First-principles data

formula, space group, system, theory, remark, result, lab value
Mg2Sc, P63/mmc, "Al substituting for Mg, 6.25% Al", DFT-PBEsol, -, DOS within ~0.4 eV of EF 1.034 states/eV per atom, -
CaSiGe, R3m, "(11-20) surface, 11.7 Å film", DFT-PBEsol, -, work function Φ 3.14 eV, -
Ti₂ZrHfO₈, "Cmm2, no. 35", "P_O defect (site 2 of 4), 12.5% P doping", DFT-PBEsol, -, theoretical largest gap near EF 0.636 eV; theoretical highest occupied to lowest unoccupied eigenvalue gap 0.000 eV, -
Al₆PAs₂Sb₃, "Pm, no. 6", "neutral As_Al defect (site 4 of 6), 48-atom host supercell", HSE06@PBE, "doubtful: the step to a band edge, which was taken from another method's bands, may not hold here", theoretical largest gap near EF 0.870 eV; theoretical highest occupied to lowest unoccupied eigenvalue gap 0.870 eV, -
Mn₃Ge, "Pm3̄m, no. 221", -, DFT-PBEsol, -, net magnetic moment μ 1.26 Bohr magnetons per atom, "Mn3Ge (D0_22, I4/mmm): saturation moment per atom = 0.23 μB (298 K, composition Mn3.4Ge)"
ZrHfSiGeO₈, "I4̄m2, no. 119", -, DFT-PBE, -, electron effective mass 0.77 m₀, -
Co₂GeSi(001), "P2₁, no. 4", 4.5 Å thick film, DFT (LDA), doubtful: it includes the strain energy of another functional's geometry, E_surf 2.29 J/m^2, -
ferroelectric orthorhombic zirconia, -, "N_O defect (3-fold site), sublattice concentration 1/16", r2SCAN+rVV10, -, net magnetic moment of the simulation cell (spin only) 1 μ_B; largest local magnetic moment (spin contribution) 0.647 μ_B, -